compound & symmetry & method & remark & alloy formation enthalpy from the Pmc21 parent compounds CdZnO2 and MgZnO2 [meV/atom] \\
\hline
Zn2CdMgO4 & Pm & r2SCAN+D3(BJ) & doubtful: it includes the strain energy of another functional's geometry & 18.52 \\